First-principles data

crystal & system & method & remark & result \\
\hline
splitting of CH3CHC(O)CHCCHCHC* into co-products CH3CHC(O)CHC* and CHCHC* on the (0001) face of ruthenium & - & r2SCAN+rVV10//rev-vdW-DF2 & not checked against measurements & energy change of the surface reaction, each species adsorbed on its own 0.13 eV \\
dissociation of adsorbed cyclo[C(CHCH)CHCHCHCH] into cyclo[C(CHCH)CCHCHCH]* and H* on Rh(211) & - & r2SCAN+rVV10//rev-vdW-DF2 & not checked against measurements; the slab's lower magnetic state isn't used & energy change of the surface reaction, each species adsorbed on its own -0.25 eV \\
surface reaction CpAl(N(CH3)2)2(ads) → CpAl(N(CH3)2)(ads) + N(CH3)2(ads) on Al/Rh-terminated RhAl(110) & - & rev-vdW-DF2 & this method puts whole depositions too far uphill & energy change of the surface reaction, each species adsorbed on its own 0.04 eV \\
CH2CHCHO* dissociation to CHCHCHO* + H* at the (111) surface of copper & - & r2SCAN+rVV10//rev-vdW-DF2 & not checked against measurements & energy change of the surface reaction, each species adsorbed on its own 0.53 eV \\
the reaction cyclo[CCCHCHCH]* → CHCHCHCC* on Mo(111) & - & r2SCAN+rVV10//rev-vdW-DF2 & not checked against measurements & energy change of the surface reaction, each species adsorbed on its own -0.32 eV \\
NiAl(110) with 4.3 Cl per nm² on its terrace & etch step *NiCl + *Cl → NiCl2(g) (the Ni is an adatom, and takes Cl from the terrace), 0.92 nm² cell & r2SCAN+rVV10 & not checked against measurements & ΔE_rxn with the product adsorbed in its lowest-energy form found -0.37 eV \\
cleavage of hydrogen from surface-bound CH3NH, with CH3N and H both staying adsorbed, on NiSi2(111) terminated by silicon & - & optB88-vdW//rev-vdW-DF2 & not checked against measurements & energy change of the surface reaction, each species adsorbed on its own 0.88 eV \\
reaction HI* → H* + I* on Mo/N-terminated β-Mo2N(001) & - & r2SCAN+rVV10//rev-vdW-DF2 & not checked against measurements & energy change of the surface reaction, each species adsorbed on its own -2.51 eV \\
fragmentation of adsorbed CH3OH into CH3 and OH adspecies on Si-terminated t-MoSi2(112) & - & rev-vdW-DF2 & not checked against measurements & energy change of the surface reaction, each species adsorbed on its own -2.19 eV \\
amorphous SiO2 with 4.1 OH per nm² & reaction O-H* + SnCl4 → O-SnCl3* + HCl, 1.45 nm² cell & ωB97M-V//r2SCAN+rVV10 with a CCSD(T) cluster correction & not checked against measurements; one patch of a glass that a learned potential made; the slab has a lower form & reaction energy to the adsorbed products, relative to the separated reactants -0.07 eV; ΔE, separated reactants → separated products 0.20 eV; byproduct desorption energy, E_des 0.26 eV \\
hydrogenated amorphous silicon carbonitride (SiCN:H) with 39% H (modelled as Si36N22C28H54) & reaction Si-N + NH3 → Si-NH2 + H-N of one molecule with one Si-N bond, mean over 3 typical bonds & r2SCAN+rVV10 & this method missed its lab check on reaction energies; the glass is a bond-switching model; at some sites the attacked bond doesn't fully break & product-state energy with the free molecule plus empty glass as the zero of energy (negative = more stable) 1.11 eV \\
Ir(111) with 8.8 O per nm² on its terrace & etch step *IrO + *O → IrO2(g) (the Ir is an adatom, and takes O from the terrace), 1.02 nm² cell & r2SCAN+rVV10 & not checked against measurements; a structure isn't fully relaxed & surface reaction energy before product desorption -0.95 eV \\
otherwise Cl-covered Si(001)-2×1 & reaction SnCl2(g) → SnCl2* (addition to dangling bonds; the Sn atom bridges the two sites) at the two atoms of one dimer (bare Si and bare Si), 2.36 nm² cell & r2SCAN+rVV10 & not checked against measurements & E_rxn of the product vs. separated reactants -1.35 eV \\
reaction cyclo[CCCHCHCH]* → CCHCHCHC* on Si-terminated ZrSi2(021) (axes c < a < b) & - & RPBE//rev-vdW-DF2 & not checked against measurements & energy change of the surface reaction, each species adsorbed on its own 0.76 eV \\
reaction Ti(CH3CH(CH3)O)3N* → Ti(CH3CH(CH3)O)3* + N* on N/Ti-terminated TiN(100) & - & rev-vdW-DF2 & this method puts whole depositions too far uphill & energy change of the surface reaction, each species adsorbed on its own 2.33 eV \\
pristine W(110) & reaction Hf(NMe2)4 → C8H23HfN4* + H* (by C-H scission; Hf(NMe2)4 = tetrakis(dimethylamido)hafnium) at a full inhibitor layer of butanoic acid (bound by nPrCOOH → C4H7O* + O* + ½ H2; 4.0 per nm²), 1.48 nm² cell & optB88-vdW//r2SCAN+rVV10 & not checked against measurements; a product has no bond to the surface, and might desorb & reaction energy to the adsorbed products, relative to the separated reactants -0.52 eV \\